Computed values

hydrogen-terminated Si(001)-2×1 surface, reaction SiHSiH3(g) + H* → SiH2(SiH3)* (insertion in a surface bond) at a surface Si atom, surface cell area 2.36 nm²; r2SCAN+rVV10 (remark: a structure isn't fully relaxed); zero-point correction to the reaction energy (from the separated reactants to the product): 0.12 eV
amorphous In-Ga-Zn oxide (In:Ga:Zn = 1:2:1), Ga atom (with a share of the trapped electrons; neighbours O at 2.02, 2.06 and 2.12 Å; nearest metal Ga at 2.85 Å; 3.99 Å from the defect) at interstitial H (charge -1; as a hydroxyl; nearest metals Zn at 2.4 Å, Ga at 2.5 Å, Zn at 2.6 Å, Ga at 2.7 Å and Zn at 2.7 Å); HSE06 on r2SCAN geometries (remark: such values missed their lab check; a learned potential made the glass; it may ionize in a larger cell; metals trap two of the electrons, and in HSE06 such forms are almost never as stable as charge +1); quadrupole coupling C_Q of ⁷¹Ga: -21.6 MHz; field-gradient asymmetry η: 0.65
CHC(O)O(a) → CO2(a) + CH(a) on the rhodium (111) surface; rev-vdW-DF2 (remark: not checked against measurements); reaction energy (each species adsorbed separately): -0.69 eV
RhF3 adsorbate on Si-terminated RhSi(011) with the MnP structure (lattice axes b < a < c); detailed balance with unit sticking on RPBE//rev-vdW-DF2 (remark: the same calculation in rev-vdW-DF2 missed its lab check on binding energies); log10 of the desorption rate constant in s⁻¹ (200 °C): -26.6; log10 of the desorption rate constant in s⁻¹ (300 °C): -18.9; log10 of the desorption rate constant in s⁻¹ (400 °C): -13.5
α-quartz SiO2 (P3221), Os on Si's site, net spin 3 μB at charge -1 and 2 μB at charge -2, in a metastable form at charge -1; HSE06 hybrid DFT (remark: such barriers missed their lab check, and real ones can be far lower); classical capture barrier from the configuration-coordinate curves (electron capture at charge -1): 0.36 eV; Marcus capture barrier (electron capture at charge -1): 0.16 eV
bare W(110), surface W atom (bonded to 10 W, and to O of the adsorbate; 0.1 Å above the adsorbate-free surface's top heavy atom; one of 3 alike) beside intact adsorbed EtCOOH, coverage 0.88 per nm²; PBEsol ΔSCF on r2SCAN+rVV10 geometries (remark: its lab check passed, but had no case like this); core-level W 4f7/2 binding energy (from the Fermi level, calibrated to one measured line): 31.40 eV; core-level W 4f7/2 binding-energy shift (relative to the substrate's own line): 0.01 eV
TiN (Fm-3m), under a constant hydrostatic pressure of 8 GPa, in tension along [111], other stresses relaxed, stress and strain counted from the hydrostatic state; RPBE; true tensile stress (at 15% tensile strain): 57.2 GPa; true tensile stress (at 17.5% tensile strain): 65.1 GPa
amorphous Ga-Zn mixed oxide with a molar Ga-to-Zn ratio of 1:5, O atom (bonded to 1 Ga and 3 Zn at 1.85 to 2.09 Å), melt-quench model no. 1, without defects; HSE06 on r2SCAN geometries (remark: such values missed their lab check; a learned potential made the glass); quadrupole coupling C_Q of ¹⁷O: 1.61 MHz
Ir self-diffusion along the symmetric Σ5 [001] tilt boundary with (310) boundary plane in fcc Ir; r2SCAN meta-GGA (remark: this method missed its lab check); migration barrier of the Ir vacancy (along [001]): 1.43 eV; migration barrier of the Ir vacancy (along [1-30]): 1.54 eV; migration barrier of the Ir self-interstitial (along [001]): 0.46 eV; migration barrier of the Ir self-interstitial (along [1-30]): 0.40 eV
HI on Al-terminated RuAl(100); rev-vdW-DF2; I-H bond length within the adsorbate: 1.68 Å
fifth transition state in the aqueous cleavage of the Si-N bond of Si(NH2)3-N(SiH3)2 (a cluster model of silicon nitride) by H3PO4, 3 further explicit waters, etchant at 1 mol/L, associative path; at this point: 2 H transfers; ωB97M-V/SMD//B3LYP-D4; Si-N Wiberg bond order (bond to the leaving group): 0.49; intrinsic atomic orbital charge on the central Si: 1.72 e; intrinsic atomic orbital charge on the leaving N: -1.15 e
bixbyite diindium trioxide, substitutional Al on the In site, In(S6) site, q = +2, without phonon-carrier scattering; r2SCAN + T-matrix and Boltzmann transport (remark: this method missed its lab check on dopants that give free carriers; the defect's scattering is probably a little low; rough, as it's largely extrapolated to long waves); lattice thermal conductivity at 300 K (1e21 defects/cm³): 5.05 W/(m K)
wurtzite GaN with Sr on 4.17% of the cation sites and Hf on 4.17% of the cation sites, stress-free, one quasi-random Ga44Sr2Hf2N48 cell, single domain; r2SCAN+rVV10; clamped-ion piezoelectric constant e33: -0.87 C/m²; internal-strain part of the piezoelectric constant e33: 1.83 C/m²; clamped-ion elastic constant C33: 426 GPa
dinickel silicide (No. 62), [010](001) slip, interplanar spacing at the slip plane 0.61 Å, lattice parameters b < a < c; RPBE on r2SCAN geometries (remark: not checked against measurements); unstable stacking fault energy (also relaxed sideways): 1411 mJ/m²
gas-phase dissociation PtMe3 → PtMe2 + CH3; PBE0-D3(BJ)//ωB97X-D3(BJ) (remark: not checked against measurements); bond dissociation energy at 0 K: 1.31 eV
*MoOCl4 + *SiI3 → *MoOCl3 + *SiClI3 on Si-terminated tetragonal-phase MoSi2(112); harmonic transition-state theory on optB88-vdW//rev-vdW-DF2 (remark: the same calculation in rev-vdW-DF2 missed its lab check on barriers; an adsorbate has partly split; the surface itself rearranges; a much lower path may exist); log10 of the backward rate constant in s⁻¹ (300 °C, per site at unit coverages): -9.5
an isolated pair of neutral Cr and Sr atoms, lowest electronic state found, relative to the separate atoms; scalar-relativistic r2SCAN (remark: not checked against measurements); interaction energy (0.6 Å apart): 870.8 eV; interaction energy (0.7 Å apart): 518.4 eV; interaction energy (0.8 Å apart): 309.9 eV; interaction energy (0.9 Å apart): 188.0 eV; interaction energy (1 Å apart): 119.1 eV; interaction energy (1.1 Å apart): 75.93 eV
amorphous Al2O3 with 7.2 OH/nm², reaction O-H* + Ru(tmm)(CO)3 → O-Ru(CO)3(tmm·H)* (Ru(tmm)(CO)3 = tricarbonyl(trimethylenemethane)ruthenium) at a full inhibitor layer of acetylacetone (enol) (bound by Hacac + OH* → C5H7O2* + H2O; 3.6 per nm²), less one molecule per cell,, 1.11 nm² surface unit cell; rev-vdW-DF2//r2SCAN+rVV10 (remark: not checked against measurements; an unconfirmed saddle; one patch of a glass that a learned potential made; the slab has a lower form); transition-state energy (relative to the separated reactants): 1.50 eV; activation barrier (from the adsorbed state): 1.86 eV; shift of the transition-state energy by the inhibitor (inhibited less uninhibited surface, each at its best site): 0.80 eV
InGaZnO4 (P2/m), vacancy of Ga next to a vacancy of O, Ga and Zn ordered in rows, charge 0, spin 1/2, on the O site with 2 Ga and 2 Zn at a mean 1.99 Å, about C1 symmetry, nucleus: Zn with 4 O at 1.91 to 2.00 Å, 2.34 Å from the atom with the most spin; r2SCAN on HSE06 geometries (remark: the isotropic part lacks core polarization); isotropic ⁶⁷Zn hyperfine coupling a: -27.9 MHz; axial ⁶⁷Zn hyperfine coupling b (A∥ = a + 2b): 4.72 MHz
gas-phase dissociation GaMe2(CF3) → GaMe(CF3) + CH3; B2GP-PLYP-D3(BJ)//ωB97X-D3(BJ) (remark: not checked against measurements); bond dissociation energy at 0 K: 3.23 eV
W_5 cluster adsorbed on Mo(110), putative global minimum, unreacted with the surface; r2SCAN+rVV10 (remark: this method missed its lab check); binding energy per atom against isolated adatoms (positive if bound): 0.58 eV; energy to detach one atom as an isolated adatom: 0.56 eV; energy per atom relative to the bulk metal: 1.27 eV; binding energy per atom against free atoms (positive if bound): 7.08 eV; energy to split into adsorbed clusters of 3 and 2 atoms: 1.30 eV
single water molecule incorporated molecularly or as two hydroxyl groups in amorphous indium gallium zinc oxide (In:Ga:Zn = 5:1:6), at a site beside a void where it rests at charge 0 as a whole molecule, with O bonded to Zn at 2.05 Å, Zn at 2.29 Å, Fermi level at the conduction band minimum, against water vapour; HSE06 (relaxed in HSE06) (remark: a learned potential made the glass; not checked against measurements, and a related check on crystals missed; without dispersion; one site in one model); formation energy (charge 0): -1.06 eV
RbAgF3 (I4/mcm), r2SCAN structure; r2SCAN+SOC + Boltzmann transport with a constant mean free path (remark: not checked against measurements); transverse orbital magnetoresistance Δρ/ρ (averaged over three axes, with field times mean free path at 100 T nm): 1.3 %; transverse orbital magnetoresistance Δρ/ρ (averaged over three axes, with field times mean free path at 1000 T nm): 40 %; longitudinal orbital magnetoresistance Δρ/ρ (averaged over three axes, with field times mean free path at 100 T nm): 0.64 %; longitudinal orbital magnetoresistance Δρ/ρ (averaged over three axes, with field times mean free path at 1000 T nm): 13 %
polar Pca2₁ HfO2 containing Mg on 6.25% of cation sites together with compensating O-site vacancies on 3.12% of O sites, stress-free, single Hf30Mg2O62 special quasirandom structure, collective polarization reversal through the Pbcm intermediate with oxygen crossing the cation planes; DFT-LDA (remark: not checked against measurements); switching barrier: 164.7 meV per formula unit; energy of the reversed state relative to the start, with the dopants left in place: 18.9 meV per formula unit; spontaneous polarization (half the charge switched along c): 69.1 μC/cm²
amorphous HfO2/amorphous InGa3Zn2O8 heterostructure, Ga atom (bonded to 5 O at 1.89 to 2.03 Å; 2.1 Å from the defect's centre; 2.5 Å into the amorphous InGa3Zn2O8 from the interface) at an O vacancy (charge 0; 2.5 Å into the amorphous InGa3Zn2O8 from the interface) in a stack; HSE06 ΔSCF (remark: atoms' shifts narrowly missed their lab check; one small model of the interface); core-level Ga 2p binding-energy shift (relative to the same atom without the defect): 0.26 eV
gaseous InCl3(py), name: trichloro(pyridine)indium; binary-encounter-Bethe (BEB) theory on Hartree-Fock orbitals with an ωB97M-V threshold (remark: not checked against measurements); electron-impact ionization rate coefficient (Maxwellian electrons, kT = 2 eV): 3.9e-16 m³/s; electron-impact ionization rate coefficient (Maxwellian electrons, kT = 3 eV): 3.8e-15 m³/s; electron-impact ionization rate coefficient (Maxwellian electrons, kT = 5 eV): 2.8e-14 m³/s; electron-impact ionization rate coefficient (Maxwellian electrons, kT = 10 eV): 1.5e-13 m³/s
wurtzite-structure GaN with 6.25% cation-site occupancy by silicon and 2.08% charge-compensating metal-site vacancies, zero stress, single Ga44Si3N48 SQS, homogeneous polarization switching via the nonpolar h-BN-like phase; r2SCAN meta-GGA (remark: not checked against measurements); switching barrier: 464.9 meV per formula unit; energy of the reversed state relative to the start, with the dopants left in place: -0.1 meV per formula unit; spontaneous polarization (half the charge switched along c): 135.4 μC/cm²
second transition state in the aqueous cleavage of the Si-Si bond of Si(OH)-Si across the dimer of a nine-atom cage cut from Si(100) and capped with H (a cluster model of silicon) by water, 3 further explicit waters, in pure water, direct path with no adduct; at this point: 2 H transfers; ωB97M-V/SMD//B3LYP-D4; intrinsic atomic orbital charge on the central Si: 1.08 e; intrinsic atomic orbital charge on the leaving Si: -0.21 e
pristine Ru(0001), reaction MeSH → CH3S* + H* (by C-H scission; MeSH = methanethiol), 1.01 nm² surface unit cell; rev-vdW-DF2//r2SCAN+rVV10 (remark: not checked against measurements); reaction energy (from the separated reactants to the adsorbed products, with the surface annealed): -1.80 eV
a-InGaZnO (In:Ga:Zn = 10:1:1), O atom (bonded to 3 In and 1 Zn at 1.95 to 2.26 Å), melt-quench model no. 2, without defects; LAK on r2SCAN geometries (remark: such values missed their lab check; a learned potential made the glass); quadrupole coupling C_Q of ¹⁷O: -1.69 MHz
Re(0001) with a terrace Cl density of 1.0 per nm², etch step *ReCl3 + *Cl → ReCl4(g) (the Re is an adatom, and takes Cl from the terrace), surface unit cell of 1.05 nm²; transition-state theory on r2SCAN+rVV10 (remark: not checked against measurements; a higher saddle may lie on the way; the products lie above the transition state); log10 of the rate constant of crossing the barrier in s⁻¹ (25 °C): -0.6; log10 of the rate constant of crossing the barrier in s⁻¹ (250 °C): 5.2; log10 of the rate constant of crossing the barrier in s⁻¹ (600 °C): 8.4
Mo3Al (Pm-3n), Mo-Al divacancy; GGA-PBEsol (remark: the same calculation in r2SCAN missed its lab check on diffusion in compounds); effective formation energy (stoichiometric crystal at 300 °C): 6.45 eV